## GeSi3 in No. 115, Sb_Si, ordered alloy, Wyckoff position 2g with 2 Si and 2 Ge neighbors at an average distance of 2.38 Å
r2SCAN with HSE06 band edges results
remark: a further charge may be stable; this method missed its lab check
highest stable charge: 1 e
lowest stable charge: 0.00 e

## ferroelectric lithium tantalate, H_i
DD-RSH-CAM results
remark: a lower state may be missing; this method missed its lab check
highest stable charge: 1 e
lowest stable charge: -1 e